InGaO3(0001)/SrNb2O6(101) heterointerface
functional: r²SCAN+rVV10 with HSE06 band edges
valence band lineup (InGaO3 measured from SrNb2O6): 0.206 eV
conduction band lineup (InGaO3 measured from SrNb2O6): -1.01 eV

MgBe2N2(0001)/CaCO3(0001) heterointerface
functional: r²SCAN+rVV10 with HSE06 band edges
valence band lineup (MgBe2N2 measured from CaCO3): 2.58 eV
conduction band lineup (MgBe2N2 measured from CaCO3): 0.875 eV

C2/m BaBiO3(010) on P42/mnm TiO2(110)
functional: r²SCAN+rVV10 with HSE06 band edges
valence band lineup (BaBiO3 measured from TiO2): 1.50 eV
conduction band lineup (BaBiO3 measured from TiO2): -1.29 eV

AlGaN2(010) [wurtzite (10-10)]/Ba2TiSi2O8(110) heterointerface
functional: r²SCAN+rVV10 with HSE06 band edges
valence band lineup (AlGaN2 measured from Ba2TiSi2O8): 1.59 eV
conduction band lineup (AlGaN2 measured from Ba2TiSi2O8): 0.115 eV

K3Bi(10-10)/ZnO(10-10) heterointerface
functional: r²SCAN+rVV10 with HSE06 band edges
valence band lineup (K3Bi measured from ZnO): 2.56 eV
conduction band lineup (K3Bi measured from ZnO): 0.209 eV

MoSe2(0001)/MgGeN2(010) heterointerface
functional: r²SCAN+rVV10 with HSE06 band edges
valence band lineup (MoSe2 measured from MgGeN2): 1.14 eV
conduction band lineup (MoSe2 measured from MgGeN2): -1.63 eV

Lu2WO6(001)/CuGaS2(110) heterointerface
functional: r²SCAN+rVV10 with HSE06 band edges
valence band lineup (Lu2WO6 measured from CuGaS2): -2.65 eV
conduction band lineup (Lu2WO6 measured from CuGaS2): -0.0926 eV

Pnma SnSe(100) on F-43m GaAs(110), fit 3
functional: r²SCAN+rVV10 with HSE06 band edges
valence band lineup (SnSe measured from GaAs): 0.352 eV
conduction band lineup (SnSe measured from GaAs): 0.0286 eV

AlAs(110)/MgSe(100) heterointerface
functional: r²SCAN+rVV10 with HSE06 band edges
valence band lineup (AlAs measured from MgSe): 1.41 eV
conduction band lineup (AlAs measured from MgSe): 0.851 eV

InGaAs2(100) [zincblende (110)]/CaMg2Bi2(0001) heterointerface
functional: r²SCAN+rVV10 with HSE06 band edges
valence band lineup (InGaAs2 measured from CaMg2Bi2): -0.732 eV
conduction band lineup (InGaAs2 measured from CaMg2Bi2): -0.743 eV

Pnma SrCaSi(100) on P42/nmc HfO2(100)
functional: r²SCAN+rVV10 with HSE06 band edges
valence band lineup (SrCaSi measured from HfO2): 4.32 eV
conduction band lineup (SrCaSi measured from HfO2): -1.15 eV

ZnAl2O4(110)/NbFeSb(110) heterointerface
functional: r²SCAN+rVV10 with HSE06 band edges
valence band lineup (ZnAl2O4 measured from NbFeSb): -3.36 eV
conduction band lineup (ZnAl2O4 measured from NbFeSb): 1.42 eV

Pm-3m Ca3BiN(110) on I-42d CuInSe2(110)
functional: r²SCAN+rVV10 with HSE06 band edges
valence band lineup (Ca3BiN measured from CuInSe2): 0.852 eV
conduction band lineup (Ca3BiN measured from CuInSe2): 0.819 eV

SrAgP(10-10)/BP(110) heterointerface
functional: r²SCAN+rVV10 with HSE06 band edges
valence band lineup (SrAgP measured from BP): 1.29 eV
conduction band lineup (SrAgP measured from BP): 0.281 eV

RbO(001)/tetragonal ZrO2(100) heterointerface, lattice match 2
functional: r²SCAN+rVV10 with HSE06 band edges
valence band lineup (RbO measured from ZrO2): 4.15 eV
conduction band lineup (RbO measured from ZrO2): 1.96 eV

SrO(100)/PbS(100) heterointerface
functional: r²SCAN+rVV10 with HSE06 band edges
valence band lineup (SrO measured from PbS): -2.08 eV
conduction band lineup (SrO measured from PbS): 2.25 eV

R-3m KNdTe2(10-14) on F-43m BP(110)
functional: r²SCAN+rVV10 with HSE06 band edges
remark: 4f levels left out
valence band lineup (KNdTe2 measured from BP): 0.233 eV
conduction band lineup (KNdTe2 measured from BP): -0.128 eV

BaZnOS(010)/AgInO2(11-20) heterointerface
functional: r²SCAN+rVV10 with HSE06 band edges
valence band lineup (BaZnOS measured from AgInO2): 0.221 eV
conduction band lineup (BaZnOS measured from AgInO2): 1.98 eV

LaN(100)/trigonal La2O3(01-11) heterointerface
functional: r²SCAN+rVV10 with HSE06 band edges
valence band lineup (LaN measured from La2O3): 2.88 eV
conduction band lineup (LaN measured from La2O3): -1.75 eV

Sr2NI(11-20)/hexagonal MoTe2(0001) heterointerface, lattice match 2
functional: r²SCAN+rVV10 with HSE06 band edges
valence band lineup (Sr2NI measured from MoTe2): 0.384 eV
conduction band lineup (Sr2NI measured from MoTe2): 1.97 eV

Fm-3m GeTe(100) on C2/m Ga2O3(100)
functional: r²SCAN+rVV10 with HSE06 band edges
valence band lineup (GeTe measured from Ga2O3): 3.19 eV
conduction band lineup (GeTe measured from Ga2O3): -0.693 eV

ZnTe(111)B/SrMg2As2(0001) heterointerface, lattice match 3
functional: r²SCAN+rVV10 with HSE06 band edges
valence band lineup (ZnTe measured from SrMg2As2): -0.875 eV
conduction band lineup (ZnTe measured from SrMg2As2): -0.699 eV

TbNiSb(110)/CuInS2(110) heterointerface
functional: r²SCAN+rVV10 with HSE06 band edges
remark: 4f levels left out
valence band lineup (TbNiSb measured from CuInS2): 0.726 eV
conduction band lineup (TbNiSb measured from CuInS2): -0.0154 eV

Mg3P2(110)/InP(110) heterointerface
functional: r²SCAN+rVV10 with HSE06 band edges
valence band lineup (Mg3P2 measured from InP): -0.475 eV
conduction band lineup (Mg3P2 measured from InP): 0.374 eV